Calculated properties

At the DFT-PBEsol level, Zr3NbCu2 in P4/mmm shows an electronic DOS in a window of about ±0.4 eV centered on the Fermi energy of 1.136 states/eV per atom.
At the DFT-r2SCAN level, CsSmS2 in P63/mmc shows an electronic DOS in a window of about ±0.4 eV centered on the Fermi energy of 0.606 states/eV per atom, a spin polarization ratio near the Fermi energy of 99.02 % and a maximum spin magnetic moment on a single atom of 5.163 μB.